tetragonal Pb2SnZnTe4 (lead tin zinc telluride) (P4/mmm) by DFT-r2SCAN → calculated density 7.227 g/cm³, average nearest-neighbour interatomic distance 3.018 angstrom, unit cell dimension a 4.508 angstrom, c-axis lattice parameter 12.54 angstrom, mean first-shell distance at the Te site 3.127 angstrom
rock salt tantalum monocarbide, +0.8% uniaxial strain along [110] by DFT-r2SCAN → calculated density 14.37 g/cm³, average nearest-neighbour interatomic distance 2.229 angstrom, minimum first-shell distance around Ta 2.229 angstrom, longest Ta–X distance (X = first-shell neighbor) 2.237 angstrom, mean strain normal to the load axis -0.183 % [measured: unstrained TaC (NaCl type, Fm-3m): density = 14.5 g/cm³ (X-ray density)]
LaInSe2 (Pm) by DFT-PBEsol → calculated density 6.711 g/cm³, average nearest-neighbour interatomic distance 2.843 angstrom, unit cell dimension a 4.115 angstrom, cell length b 4.412 angstrom, c-axis lattice parameter 5.975 angstrom, angle β between the conventional lattice vectors a and c 110.1 °
hexagonal MgMoF6 (magnesium molybdenum fluoride) (P63/mmc) by DFT-r2SCAN → calculated density 3.606 g/cm³, average nearest-neighbour interatomic distance 2.046 angstrom, unit cell dimension a 4.934 angstrom, c-axis lattice parameter 10.23 angstrom, average nearest-neighbor distance at the 12-coordinate Mg site 2.771 angstrom
rhombohedral MgAg2C2O6 (R-3) by DFT-r2SCAN → calculated density 4.934 g/cm³, average nearest-neighbour interatomic distance 1.562 angstrom, unit cell dimension a 4.973 angstrom, c-axis lattice parameter 16.97 angstrom, average nearest-neighbor distance at the 6-coordinate Ag site 2.550 angstrom
orthorhombic ordered CoGe1.5Si0.5 (Aem2) by DFT-r2SCAN → calculated density 7.384 g/cm³, average nearest-neighbour interatomic distance 2.402 angstrom, unit cell dimension a 5.527 angstrom, cell length b 10.74 angstrom, c-axis lattice parameter 5.514 angstrom, average nearest-neighbor distance at the 9-coordinate Co site 2.430 angstrom
orthorhombic ordered Sn0.2Si0.8 (Imm2) by DFT-r2SCAN → calculated density 3.390 g/cm³, average nearest-neighbour interatomic distance 2.402 angstrom, unit cell dimension a 3.995 angstrom, cell length b 19.96 angstrom, c-axis lattice parameter 5.675 angstrom, average nearest-neighbor distance at the 4-coordinate Sn site 2.570 angstrom
cubic intermetallic TaRuCu4 (F-43m) by DFT-r2SCAN → calculated density 11.84 g/cm³, average nearest-neighbour interatomic distance 2.502 angstrom, unit cell dimension a 6.701 angstrom, average nearest-neighbor distance at the 16-coordinate Ru site 2.809 angstrom